Computed values

According to DFT-HSE06, Ba₂I₆Sr in No. 189 has a calculated least direct gap of 3.70 eV, a calculated band gap with spin-orbit coupling of 3.34 eV and a calculated least direct gap with spin-orbit coupling of 3.34 eV.
According to r²SCAN+rVV10, H₄I₂MgS₂ in No. 35 has a calculated least direct gap of 4.30 eV and a calculated band gap with spin-orbit coupling of 4.07 eV.
At the DFT-HSE06 level, B₂Na₃O₆Y in No. 14 shows a calculated least direct gap of 5.57 eV and a calculated band gap with spin-orbit coupling of 5.57 eV.
At the DFT-HSE06 level, NiS₄TiV in No. 8 shows a calculated least direct gap of 1.06 eV.